crystal; symmetry; system; functional; result
orthorhombic tridymite (silica); #20; neutral missing O atom (V_O) (site 3 of 3), cell size N_atoms = 36; DFT (PBEsol); mean outward shift of the defect site's first shell of neighbours -0.300 Å
In₂Al₃N₅; #166; neutral missing N atom (V_N) (site 3 of 3), cell size N_atoms = 40; DFT (PBE); "mean outward shift of the defect site's first shell of neighbours 0.050 Å; largest shift of a host atom 0.053 Å"
CuCrO₂ (cuprous chromite); #12; neutral antisite Cr on the Cu sublattice (Cr_Cu), cell size N_atoms = 32; DFT (PBEsol); "mean outward shift of the defect site's first shell of neighbours 0.064 Å; largest shift of a host atom 0.074 Å"
In₃GaAl₂N₆; #156; neutral missing In atom (V_In) (site 3 of 3), cell size N_atoms = 36; DFT (PBEsol); "mean outward shift of the defect site's first shell of neighbours 0.085 Å; largest shift of a host atom 0.191 Å"
SnSi₅C₆; #156; neutral antisite Si on the C sublattice (Si_C) (site 5 of 6), cell size N_atoms = 36; DFT (PBE); "mean outward shift of the defect site's first shell of neighbours 0.240 Å; largest shift of a host atom 0.304 Å"
ScSbSeTe₂; #160; neutral antisite Sb on the Te sublattice (Sb_Te) (next to 3 Sb), -1% biaxial strain in the (0001) plane of the ordered structure, 35-atom supercell; DFT (PBEsol); "mean outward shift of the defect site's first shell of neighbours -0.159 Å; largest shift of a host atom 0.163 Å"
ZrSiO4; I41/amd; neutral Si-on-Zr antisite, 36-atom cell; DFT (PBEsol); "mean outward shift of the defect site's first shell of neighbours -0.005 Å; largest shift of a host atom 0.347 Å"
orthorhombic perovskite barium metaplumbate; -; neutral missing Pb atom (V_Pb), cell size N_atoms = 30; DFT (r2SCAN); "mean outward shift of the defect site's first shell of neighbours 0.114 Å; largest shift of a host atom 0.330 Å"
RuCo₅Al₆; #123; neutral antisite Al on the Co sublattice (Al_Co) (site 2 of 3), cell size N_atoms = 24; DFT (PBE); "mean outward shift of the defect site's first shell of neighbours 0.115 Å; largest shift of a host atom 0.116 Å"
HfGeSi₂O₈; #5; neutral missing Si atom (V_Si) (site 1 of 2), cell size N_atoms = 24; DFT (PBEsol); "mean outward shift of the defect site's first shell of neighbours 0.307 Å; largest shift of a host atom 0.381 Å"
PtPdSi; #119; neutral antisite Pt on the Si sublattice (Pt_Si), cell size N_atoms = 24; DFT (PBEsol); "mean outward shift of the defect site's first shell of neighbours 0.120 Å; largest shift of a host atom 0.128 Å"
NaSbSeTe; #160; neutral antisite Se on the Na sublattice (Se_Na), cell size N_atoms = 28; DFT (PBEsol); "mean outward shift of the defect site's first shell of neighbours -0.081 Å; largest shift of a host atom 0.599 Å"
Mg₂SSe; #119; neutral missing S atom (V_S), cell size N_atoms = 32; DFT (PBE); "mean outward shift of the defect site's first shell of neighbours -0.130 Å; largest shift of a host atom 0.300 Å"
Sn₂SiC; #160; neutral missing Si atom (V_Si), cell size N_atoms = 28; DFT (LDA); "mean outward shift of the defect site's first shell of neighbours -0.105 Å; largest shift of a host atom 0.472 Å"
SnSi2Ge3; P3m1; neutral Si-on-Sn antisite (site 1 of 2), 36-atom cell; DFT (PBE); "mean outward shift of the defect site's first shell of neighbours -0.180 Å; largest shift of a host atom 0.201 Å"
Ga6PAs3Sb2; P3m1; neutral Ga vacancy (site 2 of 6), 36-atom cell; DFT (PBE); "mean outward shift of the defect site's first shell of neighbours -0.406 Å; largest shift of a host atom 0.456 Å"
Cu2InGaO4; P-6m2; neutral Cu-on-In antisite, 48-atom cell; DFT (PBE); "mean outward shift of the defect site's first shell of neighbours -0.098 Å; largest shift of a host atom 0.108 Å"
HfSSe; Cm; neutral Se vacancy (site 3 of 3), 27-atom cell; r²SCAN+D3(BJ); "mean outward shift of the defect site's first shell of neighbours 0.306 Å; largest shift of a host atom 0.307 Å"
SnGe₃; #115; neutral missing Ge atom (V_Ge) (next to 2 Ge and 2 Sn), cell size N_atoms = 32; DFT (PBEsol); "mean outward shift of the defect site's first shell of neighbours -0.401 Å; largest shift of a host atom 0.546 Å"
Mo5As4; I4/m; neutral Mo vacancy (12-fold site), 27-atom cell; DFT (r2SCAN); "mean outward shift of the defect site's first shell of neighbours -0.023 Å; largest shift of a host atom 0.127 Å"
NiCuAl₂; #123; neutral antisite Cu on the Al sublattice (Cu_Al), cell size N_atoms = 32; DFT (PBE); "mean outward shift of the defect site's first shell of neighbours -0.006 Å; largest shift of a host atom 0.108 Å"
Sr₂ZrSnO₆; #87; neutral missing Sr atom (V_Sr), cell size N_atoms = 30; DFT (PBE); "mean outward shift of the defect site's first shell of neighbours 0.133 Å; largest shift of a host atom 0.269 Å"
Li₄SrSe₂I₂; #123; neutral missing I atom (V_I) (4-fold site), cell size N_atoms = 36; DFT (PBEsol); "mean outward shift of the defect site's first shell of neighbours -0.048 Å; largest shift of a host atom 0.111 Å"
Sn₂Pt₂SSe₇; #156; neutral missing Pt atom (V_Pt) (next to 3 S and 3 Se), cell size N_atoms = 36; PBE+D3(BJ); "mean outward shift of the defect site's first shell of neighbours 0.080 Å; largest shift of a host atom 0.261 Å"
fcc cobalt; -; neutral Co vacancy (V_Co), cell size N_atoms = 27; DFT (PBEsol); "mean outward shift of the defect site's first shell of neighbours -0.006 Å; largest shift of a host atom 0.007 Å"
ZnGeN2; R-3m; neutral Ge vacancy, 28-atom cell; DFT (r2SCAN); "mean outward shift of the defect site's first shell of neighbours 0.224 Å; largest shift of a host atom 0.225 Å"
CuAlSSe; #8; neutral antisite Se on the S sublattice (Se_S), -2.25% biaxial strain in the (11-20) plane of the ordered structure, 36-atom supercell; DFT (PBE); "mean outward shift of the defect site's first shell of neighbours 0.110 Å; largest shift of a host atom 0.135 Å"
TiSSe; #156; neutral missing Ti atom (V_Ti), cell size N_atoms = 27; PBE+D3(BJ); "mean outward shift of the defect site's first shell of neighbours 0.033 Å; largest shift of a host atom 0.150 Å"
HfTiN₂; #123; neutral missing Hf atom (V_Hf), cell size N_atoms = 32; DFT (PBE); "mean outward shift of the defect site's first shell of neighbours 0.024 Å; largest shift of a host atom 0.112 Å"
AuGaTe₂; #156; neutral missing Te atom (V_Te) (next to 1 Au and 3 Ga), cell size N_atoms = 36; DFT (LDA); "mean outward shift of the defect site's first shell of neighbours -0.484 Å; largest shift of a host atom 0.806 Å"
CaMn₂Sb₂; #164; neutral antisite Ca on the Sb sublattice (Ca_Sb), -2.4% biaxial strain in the (0001) plane of the ordered structure, 30-atom supercell; DFT (PBEsol); "mean outward shift of the defect site's first shell of neighbours -0.313 Å; largest shift of a host atom 0.569 Å"
MnAl2O4 spinel; Fd-3m; neutral Al vacancy, 28-atom cell; DFT (r2SCAN); "mean outward shift of the defect site's first shell of neighbours 0.247 Å; largest shift of a host atom 0.355 Å"